rev-vdW-DF2 predicts that CH2NH adsorbed on N/Ti-terminated TiN(100) has a shortest N-Ti distance (adsorbate N, surface Ti) of 2.16 Å, an intra-adsorbate C–H bond length of 1.09 Å, an intra-adsorbate C–N bond length of 1.29 Å and an intra-adsorbate N–H bond length of 1.03 Å.
rev-vdW-DF2 predicts that Hf(NEtMe)4 adsorbed on bare C54-TiSi2(001) (adsorbed without dissociation, 0.64/nm²) (remark: the thin slab distorts; the surface is metastable, as it has a lower form) has a shortest adsorbate–surface N–Ti distance of 2.13 Å.
rev-vdW-DF2 gives atomic nitrogen adsorbed on Ti5Si3(0001) exposing both Si and Ti atoms (remark: the program warned about an electronic state) a shortest N-Ti distance (adsorbate N, surface Ti) of 1.90 Å.